DFT results

| Formula | Symmetry | System | Theory | Remark | Result |
|---|---|---|---|---|---|
| aqueous cleavage of the Zn-O bond of Zn(OH)(H2O)2-OIn(OH)2(H2O) (a cluster model of an oxide of In, Ga, Zn or Sn, such as IGZO or ITO) by HF with H3O⁺ | - | 3 further explicit waters, etchant at 1 mol/L, its parts already together, a path on which the metal first binds the new group | ωB97M-V/SMD//B3LYP-D4 | this method missed its lab check; includes the metal's uptake of water; the metal may hold too few waters; forms with a further bridge, which can be much lower, were left out | ΔE$_{elec}$ of the reactant complex vs. separated reactants -183.8 kJ/mol; relative electronic energy of TS1 (Zn–F bond forming, separated reactants = 0) -167.8 kJ/mol; electronic energy of the intermediate (bond intact, new non-water ligand on the metal) relative to separated reactants -188.6 kJ/mol; ΔE$_{elec}$ of the Zn–O bond-breaking transition state TS2 vs. separated reactants -143.5 kJ/mol; electronic energy of the product complex relative to the isolated reactants -149.9 kJ/mol |
| dissociation of adsorbed C$_{2}$H$_{6}$ into 2 adsorbed CH$_{3}$ on the Si-terminated CoSi$_{2}$(111) surface | - | - | optB88-vdW//rev-vdW-DF2 | the same calculation in rev-vdW-DF2 missed its lab check; only an estimate, as no saddle converged | E$_{a}$ from the adsorbed reactant 2.35 eV; E$_{a}$,app (from the gas-phase reactant) 2.10 eV |
| O-vacancy defect in low-density a-InGaZnO$_{4}$ (5.24 g cm⁻³) | - | - | DD-PBE0 + transition-state theory with r2SCAN prefactors | a learned potential made the glass; not checked against measurements | sample-to-sample σ of the diffusion activation energy E$_{a}$(D), charge +2, temperature range 100–400 °C 0.26 eV |
| 1T-HfS$_{2}$ | P$\bar{3}$m1 | point defect Al$_{Hf}$ | DFT-HSE06 | - | shortest Al–S bond length, q = +1 2.28 Å; displacement of Al from the lattice site in charge state +1 0.47 Å; shortest Al–S bond length, q = -1 2.44 Å; displacement of Al from the lattice site in charge state -1 0.00 Å |
| otherwise H-saturated Si(001)(2×1) | - | reaction SiH2Cl2(g) → SiH2Cl* + Cl* (dissociative adsorption; SiH2Cl goes to the C atom and Cl to the Si atom) at the two atoms of one dimer (bare Si and bare C), 2.36 nm² cell | HSE06-D3(BJ)//r2SCAN+rVV10 | not checked against measurements | adsorption energy before reaction, E(adsorbed) − E(separated) -0.60 eV; reaction energy from separated reactants to product -2.59 eV |
| third transition state in the aqueous cleavage of the Si-N bond of Si(NH2)2(OH)-NHSiH3 (a cluster model of silicon nitride) by HF with H3PO4 | - | 3 further explicit waters, etchant at 1 mol/L, its parts already together, associative path; at this point: 2 H transfers | ωB97M-V/SMD//B3LYP-D4 | - | Wiberg bond order (WBO) of the silicon–nitrogen bond to the leaving group 0.60; IAO charge on the central Si atom 1.80 e; IAO charge on the leaving N -1.15 e |
| Mo(110)-(2×1) with 0.5 ML of O in threefold hollow sites | - | Cl atom (bonded to 3 Mo of the surface) of adsorbed atomic Cl, coverage 0.89 per nm² | r2SCAN on r2SCAN+rVV10 geometries | - | ground-state partial charge on Cl from Bader analysis -0.54 e; Q$_{Bader}$ of Cl (final state, incl. core-hole charge) -0.03 e; Bader electrons gained by the adsorbate upon core-hole creation (overestimates the charge transfer) 0.49 |
| monoclinic ZrO$_{2}$ | P2$_{1}$/c | point defect Te$_{O}$, on the O site with 3 Zr neighbours at a mean 2.09 Å, net spin 0 μB at charge +2 and 1 μB at charge +1, in a metastable form at charge +1 | DD-r2SCAN | it has rearranged away from the named sites; one charge is never the lowest (negative U); the host also self-traps holes; such values missed their lab check | 0 K emission peak width (FWHM) for capture of a VBM hole by the +1 charge state 0.51 eV |
| the gas-phase dissociative ionization e⁻ + SiH2(py) → SiH2 + pyridine⁺ + 2 e⁻ | - | py: pyridine | PBE0-D3(BJ)//ωB97X-D3(BJ) | not checked against measurements | 0 K thermochemical threshold energy 10.39 eV |
| Ti$_{2}$AlC MAX phase | - | r2SCAN structure | LAK | - | product of bulk resistivity and electron mean free path for current along a, with constant mean free path 12.3 ×10⁻¹⁶ Ω m²; ρ₀λ product along c (constant mean free path approximation) 49.1 ×10⁻¹⁶ Ω m²; resistivity × mean free path (constant MFP, based on direction-averaged conductivity) 16.4 ×10⁻¹⁶ Ω m² |
| zinc adatom on the (111) surface of copper | - | - | rev-vdW-DF2 | - | ZPE change on adsorption 0.02 eV; adsorbate net charge from Bader charge analysis 0.19 e; ΔΦ upon adsorption (1 adsorbate per 0.9 nm²) -0.43 eV; highest unscaled harmonic adsorbate frequency ω$_{max}$ 142 1/cm |
| β-Si$_{3}$N$_{4}$(0001) terminated with 6.0 NH$_{2}$ and 6.0 NH groups per nm² | - | reaction N-AlCl2* + NH3 → N-AlCl(NH2)* + HCl (co-reactant's ligand exchange; following N-H* + AlCl3 → N-AlCl2* + HCl; the grafted Al is bonded to one N and two NH2 of the surface), 1.50 nm² cell | transition-state theory on RPBE//r2SCAN+rVV10 | r2SCAN+rVV10 missed its lab check on barriers; the products lie above the transition state | common logarithm of the barrier-crossing frequency per free site, in s⁻¹, from the gas at 1 Torr and 100 °C -9.8; common logarithm of the barrier-crossing frequency per free site, in s⁻¹, from the gas at 1 Torr and 200 °C -7.2; common logarithm of the barrier-crossing frequency per free site, in s⁻¹, from the gas at 1 Torr and 300 °C -5.5; common logarithm of the barrier-crossing frequency per free site, in s⁻¹, from the gas at 1 Torr and 400 °C -4.3 |
| a shorted capacitor of polar (Pca21) ZrO2 (001) between NiO2-ended LaNiO3(001) electrodes | - | 8 cation planes thick, cubic perovskite LaNiO3 strained to fit the film, abrupt single-domain model, polarization counted from cubic fluorite | RPBE on r2SCAN+rVV10 geometries | the same calculation in r2SCAN+rVV10 missed its lab check; the electrode is strained by up to 5.7%; an electrode reconstructed; carriers spilled into the film in r2SCAN+rVV10, so barriers and fields reflect a pinned band edge, not the interface; includes any change in the interface's bonding | electron barrier with polarization pointing away from the electrode minus that with it pointing toward the electrode 0.27 eV |
| the Σ55 (756)[11-2] symmetric tilt grain boundary in bcc Ta | - | - | PBEsol + Landauer transport | the same calculation in r2SCAN missed its lab check | RA product 0.557 fΩ m²; mean electron reflection probability 49.6 %; Landauer G/A 0.8904 ×10¹⁵ S/m² |
| baddeleyite-type HfO$_{2}$ | - | point defect Mo$_{i}$, charge -1, spin 1/2, about C1 symmetry, nucleus: Hf with 7 O at 2.04 to 2.25 Å, 5.28 Å from the atom with the most spin | r2SCAN on HSE06 geometries | hardly checked against measurements for such a metal; the isotropic part lacks core polarization | isotropic hyperfine coupling constant of ¹⁷⁷Hf 5.67 MHz; ¹⁷⁷Hf dipolar HFC A$_{dip}$ (A∥ = A$_{iso}$ + 2A_dip) 0.63 MHz |
| In$_{2}$O$_{3}$ (amorphous) | - | In atom (bonded to 5 O at 2.05 to 2.21 Å), defect-free, quenched sample 1 | LAK on r2SCAN geometries | such values missed their lab check, which had only other elements; a learned potential made the glass; the sign means little, as η is near 1 | nuclear quadrupole interaction constant C_Q(¹¹⁵In) 156 MHz |
| NiSi | Pnma | interstitial H, under 1 bar of H2, if no compound forms | PBEsol on rescaled r2SCAN geometries | not checked against measurements | common logarithm of the equilibrium H-to-host atom ratio in solid solution at 100 °C -14.2; common logarithm of the equilibrium H-to-host atom ratio in solid solution at 400 °C -9.5; common logarithm of the equilibrium H-to-host atom ratio in solid solution at 800 °C -7.3 |
| 2×1 Si(001) surface (clean except at the reaction site) | - | band of the bend of GeH bonded to Ge and two Si (2 modes per cell) at the reacting site before the step Cl* + H* → HCl(g) (at the two atoms of one dimer (Ge-Cl and Ge-H)), 2.4 nm² cell | DFT-PBEsol | - | intensity-weighted centroid of the harmonic frequencies 539 1/cm |
| acetone adsorbed on α-cristobalite SiO2(101) with 4.9 single silanols per nm² | - | coverage 0.61 per nm², intact | r2SCAN+rVV10 | this method missed its lab check | adsorption energy E$_{ads}$ (negative = exothermic) -0.85 eV |
| CuAl$_{2}$ | I4/mcm | point defect Nb$_{Cu}$ | r2SCAN + defect scattering theory | not checked against measurements | direction-averaged residual resistivity per atomic percent in the dilute limit 20.2 μΩ cm per at.%; dilute-limit defect resistivity per at.% for current along a 21.0 μΩ cm per at.%; c-axis residual resistivity per atomic percent in the dilute limit 18.6 μΩ cm per at.% |
| Langmuir–Hinshelwood step AlF(a) + H(a) → Al(a) + HF(a) on the (111) face of Rh | - | - | optB88-vdW//rev-vdW-DF2 | the same calculation in rev-vdW-DF2 missed its lab check; only an estimate, as no saddle converged; the top lies below the separated reactants or products | activation energy E$_{a}$ (reference: reactants adsorbed separately) 2.29 eV |
| splitting of surface-bound HCl into adsorbed chlorine and hydrogen atoms on Si-terminated tetragonal WSi$_{2}$(112) | - | - | r2SCAN+rVV10//rev-vdW-DF2 | the same calculation in rev-vdW-DF2 missed its lab check | E$_{a}$ from the adsorbed reactant 0.22 eV; E$_{a}$,app (from the gas-phase reactant) -0.07 eV |
| rhombohedral YOF | - | point defect W$_{i}$ | DD-RSH-CAM | a lower state may be missing; a charge may not be stable; this method missed its lab check on levels | ZPL (e⁻ capture at q = +3) 4.60 eV; structural relaxation energy after a defect of charge +3 captures an electron 0.97 eV; average vibrational quantum for electron capture by a centre of charge +3 62 meV; S (Huang–Rhys, lower bound) for e⁻ capture at q = +3 15.7; classical electron capture barrier for charge state +3 3.38 eV; E$_{em}$ (radiative e⁻ capture, initial charge +3) 3.63 eV |
| CH$_{2}$NH$_{2}$/W(110) adsorption system | - | - | r2SCAN+rVV10//rev-vdW-DF2 | the same calculation in rev-vdW-DF2 missed its lab check | formation energy referenced to gas-phase CH$_{4}$, NH$_{3}$ and H$_{2}$ -0.31 eV |